{"formula": "zinc-blende BP", "sg": "F-43m", "case": "(110) surface, 11.2 Å film", "xc": "r2SCAN+D3(BJ)", "electron affinity [eV]": 5.3}